[HSE06 (partly with r2SCAN force constants) + T-matrix and Boltzmann transport] ZnInGaO4 (R3m), Sn on Zn's site, ordered model, charge +2, no free-carrier scattering, 1e20 defects/cm³, averaged over directions (remark: the same calculation in r2SCAN missed its lab check on dopants that give free carriers; the defect's scattering is probably a little low; the real, disordered material conducts heat much less well): lattice thermal conductivity at 200 K = 36.0 W/(m K), lattice thermal conductivity at 400 K = 16.0 W/(m K), lattice thermal conductivity at 600 K = 10.3 W/(m K)